Calculated properties

Compound; Space group; System; Method; Remark; Result
a free-standing (001) film of 8 cation layers cut from monoclinic (P21/c) ZrO2; -; in-plane lattice relaxed, with areas as cut, bare; r2SCAN+rVV10; "not checked against measurements; the k-mesh can miss a band edge"; electron affinity (from the bulk band edge, mean of both faces) 3.67 eV
amorphous InGaZnO4 of low density (5.53 g/cm³); -; "O atom (neighbours Ga at 1.94 Å (which has 5 O), Zn at 2.01 Å (4 O), In at 2.12 Å (5 O), In at 2.20 Å (5 O); 3.3 Å from the defect) at interstitial H (charge -1; as H on metal; nearest metals Zn at 1.6 Å, Zn at 1.7 Å, In at 3.2 Å, In at 3.4 Å and Zn at 3.4 Å)"; LAK on r2SCAN geometries; "such values missed their lab check; a learned potential made the glass; usually not the lowest form at this charge"; "quadrupole coupling C_Q of ¹⁷O -2.17 MHz; field-gradient asymmetry η 0.54"
Mo3Si; Pm-3n; stoichiometric crystal; RPBE + transition-state theory with r2SCAN vibrations; "the same calculation in r2SCAN missed its lab check on diffusion in compounds; a lower path may exist"; "Arrhenius activation energy at 300 °C of the net-transport (not tracer) diffusivity of Si 4.88 eV; log10 of the net-transport (not tracer) diffusivity of Si in cm²/s at 100 °C -65.3; log10 of the net-transport (not tracer) diffusivity of Si in cm²/s at 300 °C -42.3; log10 of the net-transport (not tracer) diffusivity of Si in cm²/s at 400 °C -35.9"
bare Mo(110); -; "F atom (bonded to Mo, and to Mo of the surface; F-Mo 1.96 Å, F-surface Mo 2.23 Å; one of 2 alike) of intact adsorbed MoF6, coverage 0.89 per nm²"; r2SCAN on r2SCAN+rVV10 geometries; at best metastable, as a reacted form is lower; "Bader charge of F (ground state) -0.69 e; Bader charge of F (with the core hole, counting its charge) -0.05 e; adsorbate's gain of Bader electrons with the core hole (which overstates the charge transfer) 0.63"
a-Al2O3 (7.2 OH/nm²); -; trimethoxy(phenyl)silane adsorbed, 2.22 nm² cell; r2SCAN+rVV10; "not checked against measurements; one patch of a glass that a learned potential made; the slab has a lower form"; molecular adsorption energy (negative if bound) -1.67 eV
non-crystalline In–Ga–Zn oxide with [In]:[Ga]:[Zn] = 3:1:1; -; "O atom (bonded to 2 In and 1 Zn; 2.11 Å from the defect) at interstitial H (charge -1; as a hydroxyl; nearest metals In at 2.5 Å, Zn at 2.7 Å, In at 2.7 Å, In at 2.8 Å and In at 3.1 Å)"; HSE06 on r2SCAN geometries; "such values missed their lab check; a learned potential made the glass; it may ionize in a larger cell; metals trap two of the electrons, and in HSE06 such forms are almost never as stable as charge +1; includes a lasting rearrangement of the glass; the sign means little, as η is near 1"; quadrupole coupling C_Q of ¹⁷O -4.85 MHz
dissociation of an isolated TiCl3Br molecule into TiCl3 and Br⁻ upon capture of a free electron; -; -; CCSD(T)//ωB97X-D3(BJ); "not checked against measurements; some of this molecule's thresholds have a large triples correction"; thermochemical threshold energy at 0 K 0.03 eV
AlMe2(OiPr) adsorbed on bare cubic TaN(100), distorted; -; coverage 0.65 per nm², intact; rev-vdW-DF2; "the same calculation in r2SCAN+rVV10 missed its lab check; the thin slab distorts; counts from the monomer, though the vapour can be largely dimers; the surface is metastable, as it has a lower form"; adsorption energy (negative if bound) -2.89 eV